## saddle point for the gas-phase Pt(CH$_{2}$CHCH$_{2}$)$_{2}$ + SiH$_{4}$ → Pt(CH$_{2}$CHCH$_{2}$)(SiH$_{3}$) + CH$_{3}$CHCH$_{2}$ silylation reaction, singlet reaction channel
ωB97X-D3(BJ) results
imaginary frequency magnitude: 784 1/cm
Pt–H distance for the extra bond between the two reactants: 1.58 Å
Pt–H Mayer BO (additional inter-reactant bond): 0.53
C–Si distance for the extra bond between the two reactants: 3.02 Å
C–Si Mayer BO (additional inter-reactant bond): 0.15
net Hirshfeld charge on the first reactant moiety: 0.13 e

## Si(111) whose top-layer Si atoms each carry one H, etch step (*Si)2SiF2 + HF(g) → (*Si)SiF3 + *SiH (HF breaking the Si-Si back bond; once the site has reacted with 1 HF), in-plane supercell area: 1.15 nm2
ωB97M-V//r²SCAN+rVV10 results
remark: not checked against measurements
ΔE$_{ads}$ before reaction (negative if bound): -0.25 eV
reaction energy referenced to the separated reactants: -1.30 eV

## gas-phase reaction BCl2(NHtBu) → BCl2 + NHtBu
PBE0-D3(BJ) results
B-N bond distance to the departing ligand in the reactant complex: 1.384 Å
total Wiberg-Mayer bond order to the leaving ligand: 1.35
relaxed force constant of the breaking bond: 678 N/m
Bader charge of the leaving ligand in the reactant: -0.68 e
bond snapping energy (electronic, unrelaxed fragments): 569 kJ mol⁻¹

## the reaction Al(acac)* → Al* + acac* on Al-terminated RuAl(100), acac: acetylacetonate
rev-vdW-DF2 results
remark: this method puts whole depositions too far uphill
reaction energy with each species adsorbed separately: 1.00 eV

## Hf6CoBi2 (P-62m), r2SCAN structure
LAK + Boltzmann transport with a constant mean free path results
remark: not checked against measurements
orbital contribution to the transverse MR ratio (3-axis avg., B·λ = 100 T·nm): 0.66 %
orbital contribution to the transverse MR ratio (3-axis avg., B·λ = 1000 T·nm): 27 %
longitudinal orbital MR ratio [ρ(B) − ρ(0)]/ρ(0) at Bℓ = 100 T nm, three-axis mean: 0.40 %
longitudinal orbital MR ratio [ρ(B) − ρ(0)]/ρ(0) at Bℓ = 1000 T nm, three-axis mean: 19 %

## a Ga dangling bond (backed by three N) near the interface of Si3N4 on the polar faces of Al0.25Ga0.75N, 0.6 Å into the Al0.25Ga0.75N from interface 1, the metal face, (0001), of Al0.25Ga0.75N against Si3N4, total charge 0, reaction: Ga-H + HF → Ga-F + H2
RPBE results
remark: one path at one site in one model; the bonds that change differ from those named; the start was held apart, and is no minimum; not checked against measurements
reaction energy, ΔE: -2.48 eV

## aqueous cleavage of the Sb-O bond of Sb(OH)2-OSb(OH)2 (a cluster model of the native oxide of a III-V compound of Sb) by water, associative mechanism, in pure water, 3 extra water molecules treated explicitly
ωB97M-V/C-PCM//B3LYP-D4 results
remark: this method missed its lab check
free energy of the pre-reaction complex with respect to the isolated reactants at 25 °C: 19.1 kJ mol⁻¹
G(TS1) − G(separated reactants) for Sb–O formation at 25 °C: 23.1 kJ mol⁻¹
relative Gibbs energy of intermediate 1 (adduct, 25 °C, separated reactants = 0): 12.0 kJ mol⁻¹
Gibbs free energy of the second intermediate (adduct) relative to the separated reactants at 25 °C: 60.8 kJ mol⁻¹
Gibbs free energy of TS3 (2 H transfers) relative to the separated reactants at 25 °C: 73.0 kJ mol⁻¹
Gibbs free energy of the third intermediate (adduct) relative to the separated reactants at 25 °C: 22.2 kJ mol⁻¹

## glassy InGaZnO$_{4}$, O atom (bonded to 1 Ga and 2 Zn; 1.71 Å from the defect) at interstitial H (charge -1; as a hydroxyl; nearest metals Ga at 2.4 Å, Ga at 2.4 Å, Zn at 2.6 Å, Zn at 3.1 Å and Zn at 3.1 Å)
r2SCAN meta-GGA results
remark: such values missed their lab check; a learned potential made the glass; metals trap two of the electrons, and in HSE06 such forms are almost never as stable as charge +1; includes a lasting rearrangement of the glass
C_Q(¹⁷O): 3.19 MHz
EFG tensor asymmetry: 0.20